Simulation summary

1. α-cristobalite SiO2(101) with 4.9 single silanols per nm², O atom (in Cl3H2HfO3Zr; bonded to H and Zr; accepting an H bond from O) of the adsorbed product of the step Zr-O-H* + HfCl4 → Zr-O-HfCl3* + HCl (earlier: ZrCl4 binds at O-H and loses Cl as HCl, then H2O replaces the grafted group's Cl with OH, releasing HCl (three times)), coverage 0.61 per nm²: r2SCAN ΔSCF on r2SCAN+rVV10 geometries (remark: its lab check passed, but had no case like this; the product may have lower forms) BE(O 1s) relative to E_vac of the surface prior to adsorption (single-line experimental calibration) 538.09 eV, O 1s CLS relative to the substrate component 0.12 eV, initial-state O 1s chemical shift referenced to the substrate signal 0.30 eV, final-state contribution to the O 1s core-level shift relative to the substrate peak -0.18 eV
2. the aqueous cleavage of the Si-O bond of Si(OSi(OH)3)2(OH)-OSi(OH)3 (a cluster model of SiO2) by HF with H3O⁺, 3 further explicit waters, etchant at 1 mol/L, its parts already together, associative path: ωB97M-V/SMD//B3LYP-D4 (remark: this method missed its lab check) E_elec(RC) rel. to isolated reactants -57.1 kJ mol⁻¹, E_elec rel. to isolated reactants (TS1, Si-F formation/H transfer) -21.7 kJ mol⁻¹, electronic energy of the intermediate adduct with respect to the isolated reactants -36.1 kJ mol⁻¹, electronic energy ΔE_el of the second TS (H transfer with rupture of the Si–O bond) referenced to the infinitely separated reactants -27.0 kJ mol⁻¹, relative electronic energy of the product complex (separated reactants set to zero) -64.9 kJ mol⁻¹
3. reaction [Zr(C₂H₃O₂)(OH)₃(H₂O)₂] + C₂H₄O₂ ⇌ [Zr(C₂H₃O₂)₂(OH)₂(H₂O)] + 2 H₂O in aqueous solution, ligand, in any protonation state: acetate: DLPNO-CCSD(T)/CBS//B3LYP-D4 plus ωB97M-V/SMD solvation with no outer waters (remark: not checked against measurements, and ωB97M-V/SMD's mean absolute error on binding constants is 8.1 log units) log K_eq at 25 °C 5.5
4. Rh(cyclo[CCHCHCHCH])(CO)2 adsorbed on Al/Rh-terminated RhAl(110): rev-vdW-DF2 (remark: this method missed its lab check) E_form using solid Rh and CH₄, H₂O and H₂ gases as references 7.92 eV